Simulation summary

Task: estimate the PET-OMAD-S (machine-learned potential) result for Zr2VB4 in Immm (-2.4% biaxial strain in the (001) plane) (remark: without LO-TO splitting).
Answer: highest phonon wavenumber at q = 0 (without LO–TO splitting) 895 cm⁻¹

Task: estimate the DFT (PBEsol) result for TiNbWAg in Pmmm, #47 (remark: without LO-TO splitting).
Answer: highest phonon wavenumber at q = 0 (without LO–TO splitting) 277 cm⁻¹